DFT results

When BeCdGeO<sub>4</sub> [Pnma, orthorhombic] is calculated with HSE06, the magnetic moment is 0.0 μB/atom.
When Lu3Sc4MgIr8 [P4/mmm] is calculated with r2SCAN, the magnetic moment is 0.0 μB/atom.
When CrLi<sub>3</sub>F<sub>6</sub> [R3, rhombohedral] is calculated with HSE06, the magnetic moment is 0.3 μB/atom.
When TmOCl [R-3m] is calculated with r2SCAN+D4 (remark: 4f moments left out), the magnetic moment is 0.0 μB/atom.
We ran r2SCAN+rVV10 on Cs2TlAs7 [P212121] and found that its magnetic moment is 0.0 μB/atom.
When tetragonal YC<sub>2</sub> is calculated with r2SCAN, the magnetic moment is 0.0 μB/atom.
When rhombohedral Bi<sub>2</sub>Te<sub>3</sub> is calculated with r2SCAN+rVV10, the magnetic moment is 0.0 μB/atom.
We ran r2SCAN+rVV10 on chalcopyrite GaCuTe<sub>2</sub> and found that its magnetic moment is 0.0 μB/atom.
We ran r2SCAN+rVV10 on P<sub>2</sub>S<sub>3</sub> [Pnn2, orthorhombic] and found that its magnetic moment is 0.0 μB/atom.
We ran r2SCAN+rVV10 on Sr<sub>11</sub>O<sub>9</sub> [R-3m, rhombohedral] and found that its magnetic moment is 0.0 μB/atom.
We ran r2SCAN on Nb<sub>3</sub>ThO<sub>6</sub> [P6<sub>3</sub>22, hexagonal] and found that its magnetic moment is 0.0 μB/atom.
We ran r2SCAN on Mo<sub>5</sub>CaO<sub>8</sub> [P2<sub>1</sub>/c, monoclinic] and found that its magnetic moment is 0.0 μB/atom.
We ran r2SCAN+rVV10 on Al<sub>3</sub>SbTe<sub>3</sub> [Amm2, orthorhombic] and found that its magnetic moment is 0.0 μB/atom.
We ran r2SCAN+U on WBO<sub>3</sub> [R-3c, rhombohedral] and found that its magnetic moment is 0.0 μB/atom.
We ran r2SCAN on Mg<sub>4</sub>B<sub>6</sub>O<sub>12</sub>S [I-43m, cubic] and found that its magnetic moment is 0.0 μB/atom.
We ran r2SCAN on MgSc<sub>2</sub>B<sub>6</sub> [R-3m, rhombohedral] and found that its magnetic moment is 0.0 μB/atom.
We ran PBEsol on Tm<sub>4</sub>S<sub>3</sub> [R-3m, rhombohedral] (remark: 4f moments left out) and found that its magnetic moment is 0.0 μB/atom.
When Cs3SrSiSe2S2I [P21/c] is calculated with r2SCAN, the magnetic moment is 0.0 μB/atom.
We ran HSE06 on beta-cristobalite SiO<sub>2</sub> [I-42d, tetragonal] and found that its magnetic moment is 0.0 μB/atom.
When CoFe<sub>3</sub>Si<sub>4</sub> [P2<sub>1</sub>, monoclinic] is calculated with r2SCAN (remark: the magnetic order is undecided), the magnetic moment is 0.1 μB/atom.
We ran HSEsol on KUS3 [Pnma] and found that its magnetic moment is 0.0 μB/atom.
We ran r2SCAN+U on TiMnPbBaO<sub>6</sub> [R3m, rhombohedral] and found that its magnetic moment is 0.0 μB/atom.
When Al<sub>2</sub>CdSiP<sub>4</sub> [I-42m, tetragonal] is calculated with r2SCAN+rVV10, the magnetic moment is 0.0 μB/atom.
When Ga<sub>3</sub>Li<sub>2</sub>N<sub>3</sub>H<sub>2</sub> [R3m, rhombohedral] is calculated with HSE06, the magnetic moment is 0.0 μB/atom.
When LiSc4Ru3Rh3Sb4 [P-43m] is calculated with r2SCAN+rVV10 (remark: the magnetic order is undecided), the magnetic moment is 0.1 μB/atom.
When RuSiSe [P21/c] is calculated with r2SCAN, the magnetic moment is 0.0 μB/atom.
When Nb<sub>2</sub>TaYO<sub>6</sub> [Cmcm, orthorhombic] is calculated with r2SCAN, the magnetic moment is 0.0 μB/atom.
When WNaO<sub>2</sub>N [C2/c, monoclinic] is calculated with r2SCAN+rVV10, the magnetic moment is 0.0 μB/atom.
When VAgO<sub>3</sub> [R3c, rhombohedral] is calculated with r2SCAN+rVV10, the magnetic moment is 0.0 μB/atom.
When WYBaKO<sub>6</sub> [P4<sub>2</sub>/mmc, tetragonal] is calculated with r2SCAN+rVV10, the magnetic moment is 0.0 μB/atom.
We ran r2SCAN on Fe<sub>2</sub>Mn<sub>5</sub>H<sub>12</sub> [R3, rhombohedral] and found that its magnetic moment is 0.3 μB/atom.
When BaSiI [I4<sub>1</sub>/a, tetragonal] is calculated with r2SCAN, the magnetic moment is 0.0 μB/atom.